Computed values

rutile hafnium dioxide, nitrogen at the oxygen position, 1 in 16 by WC (remark: doubtful: it includes the strain energy of another functional's geometry) -> substitution energy 5.07 eV
Zr2Sn2S5Se3 (Cm), chlorine at the sulfur position (site 2 of 3), 1 in 10 by LAK (remark: doubtful: it includes the strain energy of another functional's geometry) -> substitution energy -0.91 eV